Formula  Symmetry  Case  Theory  Remark  Result  lab value
O vacancy with 2 added F atoms near the amorphous HfO₂/amorphous In₂O₃ interface  -  0.6 Å deep in a-In₂O₃, measured from interface 1  HSE06  one site in one model; the glass itself may hold the carrier; this method missed its lab check  (+2/0) charge transition level above the VBM of amorphous In₂O₃ 0.91 eV  -
amorphous HfO2 with 6.7 OH per nm²  -  reaction O-[C3H9Si]* + HfCp2Me2 → O-Hf(C5H5)2Me* + [C3H9Si]Me (HfCp2Me2 = bis(cyclopentadienyl)dimethylhafnium) at a full inhibitor layer of (dimethylamino)trimethylsilane (bound by SiMe3(NMe2) + H* → SiC3H9* + C2H7N; 2.5 per nm²), less one molecule per cell,, 1.19 nm² cell  optB88-vdW//r2SCAN+rVV10  not checked against measurements; a higher saddle may lie on the way; an unconfirmed saddle; one patch of a glass that a learned potential made  TS energy relative to separated reactants 2.16 eV; energy barrier with respect to the adsorbed state 3.44 eV  -
aqueous cleavage of the Si-O bond of Si(CH3)(OH)2-OSiH3 (a cluster model of a low-k organosilicate) by water (helped by F⁻)  -  3 additional explicit water molecules, 1 M etchant, associative mechanism  PBE0-D3(BJ)/SMD//B3LYP-D4  this method missed its lab check; a lower path may exist  ΔG‡(25 °C, largest rise from reactants or any earlier minimum) 98.9 kJ mol⁻¹; log10(k_Eyring/s⁻¹) per bond at 25 °C with 1 mol/L etchant -4.5  -
Nb₇Ru₆B₈  No. 175  geometry optimized at the r²SCAN level  PBEsol + Boltzmann transport with a constant relaxation time  the same calculation in r2SCAN missed its lab check on Hall coefficients for a constant mean free path; a component's sign depends on the scattering that is assumed; so anisotropic that a polycrystal's value can lie far from the mean  weak-field ordinary Hall coefficient at 295 K with the magnetic field along the a axis -2.10 ×10⁻¹⁰ m³/C; low-field ordinary R_H (295 K, H ∥ c) -44.0 ×10⁻¹⁰ m³/C; direction-averaged initial slope dρ_H/dB of the ordinary Hall resistivity at 295 K (negative if electron-like) -16.1 ×10⁻¹⁰ m³/C  -
I atom adsorbed on the Al-terminated RuAl(100) surface  -  -  detailed balance with unit sticking on r2SCAN+rVV10//rev-vdW-DF2  the same calculation in rev-vdW-DF2 missed its lab check on binding energies  base-10 logarithm of the desorption rate constant in s⁻¹ at 200 °C -18.7; base-10 logarithm of the desorption rate constant in s⁻¹ at 300 °C -13.0; base-10 logarithm of the desorption rate constant in s⁻¹ at 400 °C -9.1  -
Rh(111) with adsorbed CCHCHCO  -  -  rev-vdW-DF2  -  net adsorbate charge (Bader partitioning of the electron density) -0.69 e; adsorption-induced work function change at a coverage of one adsorbate per 1.01 nm² -0.35 eV; maximum harmonic vibrational wavenumber of the adsorbate 3077 cm⁻¹  -
pseudomorphic Ag film on Nb(100)  -  3 atomic layers thick  r2SCAN+rVV10  -  electron work function 4.25 eV; nearest-neighbor distance from the first layer to substrate Nb 2.89 Å; q_Bader per atom (first layer) -0.44 e; surface-layer spin moment per atom, magnitude, from Hirshfeld analysis 0.00 μ_B; E_d − E_F of the surface layer -4.15 eV  -
LaNi₂B₂C  No. 139  -  r2SCAN  -  lattice parameter along the a axis 3.777 Å; cell length c 9.790 Å  a = 3.801 Å (298 K)